DFT results

## the reaction Ru(CH2C(CH)CH2)* → Ru* + CH2C(CH)CH2* on Ru(10-11)
r²SCAN+rVV10//rev-vdW-DF2 results
remark: the same calculation in rev-vdW-DF2 missed its lab check; the saddle is mainly another motion than the bond's breaking
activation barrier from the adsorbed reactant: 0.89 eV